formula; symmetry; system; functional; volume [Å³ per atom]
Hf2NiSi2; C2/m, No. 12; -2.4% (001) biaxial strain; PET-OMat-S (machine-learned potential); 15.2
V4WC4N; R-3m; -; mBEEF; 9.1
Ba2ZrGeO6; P4/mmm, No. 123; P4/mmm-type order, 67% pairs of dissimilar atoms; rigid-ion Morse (force field); 13.3
LuSc5SiSe3S2; Cm, No. 8; -; PET-OMat-S (machine-learned potential); 20.1